First-principles data

Within r2SCAN+U, orthorhombic MnNiZnO4 [Imma, #74] is found to have a calculated smallest direct gap of 1.46 eV.
triclinic ordered CaZr0.5Ti0.5GeO5 [P-1, #2] was studied in hybrid DFT (HSE06), where its calculated smallest direct gap equals 5.08 eV.
Within HSEsol, orthorhombic Ti3GeO8 [Cmmm, #65] is found to have a calculated smallest direct gap of 3.16 eV, a calculated band gap including spin-orbit coupling of 3.16 eV, a calculated density of 4.84 g cm⁻³ and a formation energy with respect to competing phases of 38 meV atom⁻¹.
SrCu2GeS4 [I-42m] was studied in hybrid DFT (HSE06), where its calculated smallest direct gap equals 2.01 eV.
Bi3AsS3 [P21/m] was studied in hybrid DFT (HSE06), where its calculated smallest direct gap equals 0.70 eV.
Within hybrid DFT (HSE06), kesterite-type ZnCu2SiTe4 is found to have a calculated smallest direct gap of 1.45 eV and a calculated band gap including spin-orbit coupling of 1.05 eV. Experiment gives ZnCu2SiTe4 (stannite, I-42m) a band gap of 1.47 eV (300 K, direct). Experiment gives ZnCu2SiTe4 (tetragonal, I-42m) a band gap of 1.47 eV.
Within hybrid DFT (HSE06), cubic Y2CaO4 [Fd-3m, #227] is found to have a calculated smallest direct gap of 5.97 eV.
Within hybrid DFT (HSE06), LiBaSb [Pnma] is found to have a calculated smallest direct gap of 1.05 eV and a calculated band gap including spin-orbit coupling of 0.88 eV.
Within hybrid DFT (HSE06), KLuSe2 [R-3m] is found to have a calculated smallest direct gap of 3.84 eV and a calculated band gap including spin-orbit coupling of 2.67 eV.
tetragonal BeCd3S4 [I-42m, #121] was studied in hybrid DFT (HSE06), where its calculated smallest direct gap equals 2.71 eV and its calculated band gap including spin-orbit coupling equals 2.68 eV.
Be2C [Fm-3m] was studied in hybrid DFT (HSE06), where its calculated smallest direct gap equals 5.17 eV, its calculated density equals 2.50 g cm⁻³ and its formation energy with respect to competing phases equals -296 meV atom⁻¹. In experiments on Be2C (Fm-3m), the density is 2.437 g/cm³ (CaF2 type, X-ray).
Within hybrid DFT (HSE06), monoclinic AgTl3Te2 [P21/c, #14] is found to have a calculated smallest direct gap of 1.16 eV and a calculated band gap including spin-orbit coupling of 0.72 eV.
orthorhombic HgNaAsO4 [Cmcm, #63] was studied in hybrid DFT (HSE06), where its calculated smallest direct gap equals 3.00 eV.
Within r2SCAN+U, monoclinic V3O5 [P2/c, #13] is found to have a calculated smallest direct gap of 0.62 eV. Measurements on it find an optical gap of 0.62 eV (monoclinic, low-temperature, below the 430 K transition, optical data).
monoclinic La2WO10Te2 [C2/c, #15] was studied in hybrid DFT (HSE06), where its calculated smallest direct gap equals 4.81 eV.
MgGeBr4 [R-3m] was studied in HSE06+D3, where its calculated smallest direct gap equals 3.33 eV, its calculated band gap including spin-orbit coupling equals 3.11 eV, its calculated density equals 4.26 g cm⁻³ and its formation energy with respect to competing phases equals 15 meV atom⁻¹.